Computed values

| crystal | symmetry | system | theory | result |
|---|---|---|---|---|
| tantalum titanium nitride (TaTi$_2$N$_3$) | R32, no. 155 | - | PBEsol | volume per atom 10 Å3/atom |
| bismuth indium oxide (BiIn$_3$O$_6$) | R3, no. 146 | (11$\bar{2}$0) plane strained biaxially by +2%, remaining dimensions unchanged | MACE-MPA-0 (machine-learned potential) | strain energy 9.479 meV per atom; average in-plane stress (tensile positive) 5.158 GPa |